{"formula": "Y2Au3GaAl4", "sg": "P-4m2", "xc": "r2SCAN", "states at the Fermi level [per eV per atom]": 0.34}
{"formula": "LaGa3(BO3)4", "sg": "R32", "xc": "r2SCAN", "volume [Å³ per atom]": 9.9}
{"formula": "NiScF5", "sg": "C2/c", "xc": "r2SCAN+U", "nearest neighbours (Ni–F) [Å]": 1.96, "nearest neighbours (Sc–F) [Å]": 1.96}
{"formula": "La8Ir5Cu", "sg": "I-4", "xc": "r2SCAN", "remark": "metallic, and in good metals electrons carry most of the heat", "bulk over shear modulus": 3.88, "longitudinal sound speed [km/s]": 3.02, "transverse sound speed [km/s]": 1.32, "mean sound speed [km/s]": 1.49, "Debye temperature [K]": 149, "minimum lattice thermal conductivity [W/(m K)]": 0.36}
{"formula": "Cu3MnO6", "sg": "Cmmm", "xc": "r2SCAN", "mean spins within spheres (Mn) [μB]": 3.26}
{"formula": "YAgAl2", "sg": "Cmcm", "xc": "r2SCAN", "interband ε2 (3 eV)": 16, "interband ε2 (5 eV)": 6.8}
{"formula": "U3CrSb5", "sg": "P6_3/mcm", "xc": "r2SCAN", "states at the Fermi level [per eV per atom]": 0.70}
{"formula": "TmVO3", "sg": "Pnma", "xc": "r2SCAN+U", "net moment without 4f moments [μB per formula unit]": 0.00}
{"formula": "AgPd3O6", "sg": "Cmmm", "xc": "r2SCAN", "wavelength (dip in reflectance) [nm]": 600, "reflectance (dip in reflectance) [%]": 42}
{"formula": "YZr2Pb", "sg": "Cmcm", "xc": "r2SCAN", "field gradient Vzz (Y) [×10²¹ V/m²]": -2.70, "field gradient's asymmetry (Y)": 0.02, "field gradient Vzz (Pb) [×10²¹ V/m²]": -1.19, "field gradient's asymmetry (Pb)": 0.79}
{"formula": "LaCe2I6", "sg": "P-1", "xc": "r2SCAN+rVV10", "net moment [μB per atom]": 0.33}
{"formula": "Ca6IrTe2", "sg": "P-62m", "xc": "r2SCAN+rVV10", "mean Bader charge (Ca) [e]": 1.26, "mean Bader charge (Ir) [e]": -4.02, "mean Bader charge (Te) [e]": -1.78}
{"formula": "C9H13F6N2O2PRu", "sg": "P1", "xc": "r2SCAN+SOC", "valence spin splitting [meV]": 6, "conduction spin splitting [meV]": 2}
{"formula": "YNp2O6", "sg": "P-1", "xc": "r2SCAN+U", "other spins edge below the valence band top [eV]": 1.44, "other spins edge above the conduction band bottom [eV]": 0.93}
{"formula": "AsTeAt", "sg": "P3m1", "xc": "r2SCAN+rVV10 shifted to the HSE06 gap", "refractive index at 589 nm (across c)": 5.21, "refractive index at 589 nm (along c)": 5.52}
{"formula": "CaUTaO6", "sg": "P-31c", "xc": "r2SCAN+U", "hole mass (along c) [m_e]": 40}
{"formula": "Ag3Mn2Cl8", "sg": "C2/m", "xc": "r2SCAN+U+rVV10", "resistivity times mean free path along worst axis [×10⁻¹⁶ Ω m²]": 785, "spin polarisation of current [%]": 100}
{"formula": "Mg4ZnSe5", "sg": "R3m", "xc": "r2SCAN+SOC", "valence spin splitting [meV]": 0.00, "conduction spin splitting [meV]": 0.00}
{"formula": "BaRu6O12", "sg": "P4/n", "xc": "r2SCAN", "remark": "metallic, and in good metals electrons carry most of the heat", "bulk over shear modulus": 2.91, "longitudinal sound speed [km/s]": 5.71, "transverse sound speed [km/s]": 2.77, "mean sound speed [km/s]": 3.12, "Debye temperature [K]": 403, "minimum lattice thermal conductivity [W/(m K)]": 1.2}
{"formula": "Ac2(CN2)NCl", "sg": "Cmmm", "xc": "r2SCAN", "electrons per atom (filled shells, N 2p)": 3.8, "band centre from the valence band top (filled shells, N 2p) [eV]": -3.20, "electrons per atom (filled shells, Cl 3p)": 5.4, "band centre from the valence band top (filled shells, Cl 3p) [eV]": -4.20}
{"formula": "C24H20N2O10", "sg": "P1", "xc": "r2SCAN+rVV10", "hole mass (at 2° from a) [m_e]": 8.2}
{"formula": "BaIrGa4", "sg": "Pmma", "xc": "r2SCAN", "interband ε2 (3 eV)": 13, "interband ε2 (5 eV)": 8.4}
{"formula": "SrMg30CrO32", "sg": "P4/mmm", "xc": "r2SCAN+U", "energy of formation [eV per atom]": -2.96}
{"formula": "K3Pr2PmSe6", "sg": "C2/m", "xc": "r2SCAN+rVV10", "remark": "4f levels left out", "calculated band gap [eV]": 2.16}
{"formula": "TaV2Mo8", "sg": "C2/m", "xc": "r2SCAN", "interband ε2 (3 eV)": 23, "interband ε2 (5 eV)": 18}
{"formula": "CsRbBi2O4", "sg": "C2", "xc": "r2SCAN shifted to the HSE06 gap", "refractive index at long wavelengths": 1.95, "electronic permittivity": 3.81, "refractive index at 589 nm": 2.02, "birefringence at long wavelengths": 0.161, "birefringence at 589 nm": 0.189, "Abbe number": 19}
{"formula": "Cu2AlGeTe4", "sg": "I-42m", "xc": "r2SCAN+rVV10", "colour CIELAB (L*)": 60, "colour CIELAB (a*)": 1, "colour CIELAB (b*)": -7, "colour CIELAB (C*)": 7}
{"formula": "BaPd2InGa", "sg": "P4/nmm", "xc": "r2SCAN", "states at the Fermi level per eV per atom of its element (Ba 5d)": 0.56, "states at the Fermi level per eV per atom of its element (Pd 4d)": 0.22, "states at the Fermi level per eV per atom of its element (In 5s)": 0.097, "states at the Fermi level per eV per atom of its element (In 5p)": 0.66, "states at the Fermi level per eV per atom of its element (Ga 4s)": 0.043, "states at the Fermi level per eV per atom of its element (Ga 4p)": 0.71}
{"formula": "Sc2RuGe2", "sg": "C2/m", "xc": "r2SCAN", "nearest neighbours (Ru–Ge) [Å]": 2.39, "nearest neighbours (Sc–Ge) [Å]": 2.76}
{"formula": "CdVBr4", "sg": "C2/m", "xc": "r2SCAN+U+rVV10", "hole density of states mass [m_e]": 10, "effective density of valence states at 300 K [per cm³]": 8.5e+20, "distance to the next valence band of its spin [eV]": 0.03}
{"formula": "NbVMo3", "sg": "Cmcm", "xc": "r2SCAN", "interband ε2 (0.5 eV)": 72, "interband ε2 (0.75 eV)": 45, "interband ε2 (1 eV)": 38, "interband ε2 (1.25 eV)": 38, "interband ε2 (1.5 eV)": 34, "interband ε2 (2 eV)": 29}
{"formula": "Lu2FeGa8", "sg": "P4/mmm", "xc": "r2SCAN+SOC", "magnetic anisotropy constant [MJ/m³]": -0.37, "magnetic anisotropy energy [meV per magnetic atom]": -0.43}